## GaInO$_4$Zn (R3m), Si$_{Zn}$, ordered structure, charge state +2, phonon-carrier scattering neglected, defect concentration 1×10²⁰ cm⁻³, directionally averaged
HSE06 (partly with r2SCAN force constants) + T-matrix and Boltzmann transport results
remark: the same calculation in r2SCAN missed its lab check on dopants that give free carriers; the real, disordered material conducts heat much less well
lattice thermal conductivity at 300 K (with only the defect's mass change): 24.3 W/(m K)

## 4H-CSi (P6$_3$mc), Mg$_{C}$, polytype 4H, Mg relaxed away from the quasi-cubic C position, defect charge +2, 2 unpaired electrons, phonon scattering by carriers excluded, mean over directions
HSE06 (partly with r2SCAN force constants) + T-matrix and Boltzmann transport results
remark: the same calculation in r2SCAN missed its lab check on dopants that give free carriers; the defect's scattering is probably a little low; leaves out scattering by the defect's spin or reorientation; may not be converged in the phonon mesh; rough, as it's largely extrapolated to long waves; from a small supercell, whose images affect the defect strongly
lattice thermal conductivity at 300 K (1e21 defects/cm³): 61.5 W/(m K)

## cubic diamond (C), Ti$_{i}$, defect conc. 1E20/cm³, charge 0
r2SCAN + T-matrix and Boltzmann transport results
remark: this method missed its lab check
lattice thermal conductivity at 300 K (free paths limited by boundaries to 20 nm): 52.6 W/(m K)
lattice thermal conductivity at 300 K (free paths limited by boundaries to 100 nm): 117 W/(m K)
lattice thermal conductivity at 300 K (free paths limited by boundaries to 1000 nm): 212 W/(m K)

## corundum (Al$_2$O$_3$), Si$_{Al}$, -1 charge state, 1 × 10²⁰ defects per cm³, excluding scattering by free carriers, isotropic average
HSE06 (partly with r2SCAN force constants) + T-matrix and Boltzmann transport results
remark: the same calculation in r2SCAN missed its lab check on dopants that give free carriers
lattice thermal conductivity at 300 K (with only the defect's mass change): 37.3 W/(m K)

## wurtzite AlN (P63mc), Co on Al's site, charge -1, 3 unpaired electrons, no free-carrier scattering, 1e20 defects/cm³, averaged over directions
r2SCAN + T-matrix and Boltzmann transport results
remark: this method missed its lab check on dopants that give free carriers; the defect's scattering is probably a little low; leaves out scattering by the defect's spin or reorientation
lattice thermal conductivity at 300 K (free paths limited by boundaries to 20 nm): 29.0 W/(m K)
lattice thermal conductivity at 300 K (free paths limited by boundaries to 100 nm): 60.3 W/(m K)
lattice thermal conductivity at 300 K (free paths limited by boundaries to 1000 nm): 102 W/(m K)